{"compound": "trigonal Ti2C", "space_group": "R-3m, rhombohedral", "method": "r2SCAN meta-GGA", "electrons per atom (filled shells, Ti 3d)": 2.8, "band centre from the Fermi level (filled shells, Ti 3d) [eV]": -2.15, "electrons per atom (filled shells, C 2p)": 3.4, "band centre from the Fermi level (filled shells, C 2p) [eV]": -3.67}